Simulation summary

Within rVV10, monoclinic Pt₂S₃Se₅Sn₂ in No. 6 is found to have a mean interlayer d-spacing of 5.676 angstrom.
Within PBE0@PBE, LaY5Nb2O14 in C2/m is found to have a calculated electronic band gap of 5.64 eV.
Within LDA, a (0001) film of Au2InGa2 (about 13 Å thick (on the ordered crystal's own axes)) is found to have a calculated electronic band gap of 0.00 eV.
Within GGA-PBE, the neutral O vacancy (site 2 of 4) in monoclinic CdZn₆O₇ (cadmium zinc oxide) in No. 12 (42-atom simulation cell, with respect to the elemental phases) is found to have a ΔEf of 3.27 eV.
Within revPBE, a (010)-oriented monoclinic S₃Sb₄Te₃ surface in No. 12 (t_film = 8.1 Å) is found to have a calculated lowest direct bandgap of 0.885 eV.
Within vdW-DF-cx, a 2D form of InSbSe₂Te (remark: doubtful) is found to have an ionization energy of 5.65 eV.
Within GGA-PBE, the neutral Ga vacancy in a sheet of GaSe (gallium selenide) (36 atoms per supercell) is found to have a distance between the outermost atomic planes of 4.866 angstrom, an average nearest-neighbor outward relaxation at the defect site of -0.626 angstrom and a max. displacement of host atoms of 1.202 angstrom.
Within GGA-PBE, K2NaGaP2 in C2/c is found to have a lattice constant a of 9.253 angstrom, a cell length b of 14.63 angstrom and a unit cell dimension c of 6.435 angstrom.